First-principles data

Q: What does r2SCAN+rVV10 give for the etch step (*O)3Si(OH) + H3PO4(g) → (*O)2Si(OH)(OPO(OH)2) + *OH (H3PO4 breaking the Si-O back bond) on low-cristobalite SiO2(101) carrying 4.9 single silanol (≡Si–OH) sites per nm² (simulation cell of 1.63 nm²) (remark: charges from the smooth valence density)?
A: The summed Bader partial charge of the atoms supplied by the gas (transition state) is -0.13 e and the total Bader charge of the gas-derived atoms in the adsorbed product state is -0.13 e.

Task: estimate the r2SCAN+rVV10 result for the etch step (*N)2(*NH)SiF + HF(g) → (*N)2SiF2···*NH2 (HF adding across the Si-N back bond (to *NH)) on (0001) face of beta-Si3N4 carrying 6.0 OH and 6.0 NH groups per square nanometer (simulation cell of 1.50 nm²) (remark: the surface is metastable, as it has a lower form; charges from the smooth valence density).
Answer: summed Bader partial charge of the atoms supplied by the gas (transition state) -0.28 e and total Bader charge of the gas-derived atoms in the adsorbed product state -0.34 e

Q: What does r2SCAN+rVV10 give for the etch step *AlF + HCl(g) → *AlF-Cl + H (on 1 N) (HCl splitting its H-Cl bond) on AlN(10-10), with one F on each top Al and one H on each top N (0.93 nm² cell) (remark: charges from the smooth valence density)?
A: The summed Bader partial charge of the atoms supplied by the gas (transition state) is -0.15 e and the total Bader charge of the gas-derived atoms in the adsorbed product state is -0.44 e.

Q: What does r2SCAN+rVV10 give for the etch step CH3Cl(g) → CH3 (on 1 O) + Cl (on 1 Sn) (CH3Cl breaking its C-Cl bond) on bare rutile SnO2(110) (1.29 nm² cell) (remark: sensitive to the slab's thickness; charges from the smooth valence density)?
A: The summed Bader partial charge of the atoms supplied by the gas (transition state) is 0.01 e and the total Bader charge of the gas-derived atoms in the adsorbed product state is 0.02 e.

Task: estimate the r2SCAN+rVV10 result for the etch step PF3(g) → F (on 1 Ga) + PF2 (on 1 Ga and 1 N) (PF3 breaking its P-F bond) on bare GaN(10-10) (0.99 nm² cell) (remark: the saddle covers only a later part of the step; charges from the smooth valence density).
Answer: summed Bader partial charge of the atoms supplied by the gas (transition state) 0.48 e

Q: What does r2SCAN+rVV10 give for the etch step HCl(g) → Cl (on 1 Cu) + H (on 1 O) (HCl splitting its H-Cl bond, starting over Cu and O) on bare (111) surface of Cu2O (simulation cell of 1.24 nm²) (remark: the surface is metastable, as it has a lower form; charges from the smooth valence density)?
A: The total Bader charge of the gas-derived atoms in the adsorbed product state is 0.09 e.

Q: What does r2SCAN+rVV10 give for the etch step HCl(g) → Cl (on 1 Al) + H (on 1 O) (HCl splitting its H-Cl bond, starting over Al and O) on clean amorphous Al2O3 surface (simulation cell of 1.11 nm²) (remark: one patch of a glass that a learned potential made; charges from the smooth valence density)?
A: The total Bader charge of the gas-derived atoms in the adsorbed product state is -0.18 e.

Q: What does r2SCAN+rVV10 give for the etch step PF3(g) → F (on 2 Zn) + PF2 (on 1 O and 1 Zn) (PF3 breaking its P-F bond) on pristine wurtzite ZnO(10-10) (simulation cell of 1.34 nm²) (remark: the saddle covers only a later part of the step; charges from the smooth valence density)?
A: The summed Bader partial charge of the atoms supplied by the gas (transition state) is -0.03 e.